Simulation summary

- iron(110) slab (space group No. 225), 12.0 Å thick: DFT-PBEsol (remark: doubtful) workfunction 4.51 eV; vs observed: Fe (phase not stated): work function = 4.5 eV (single crystal, (110) face, stepped surface)
- diniobium carbide, thin film exposing the (10-10) face, ~8 Å thick, outermost Nb replaced by Ta: DFT-r2SCAN workfunction 3.68 eV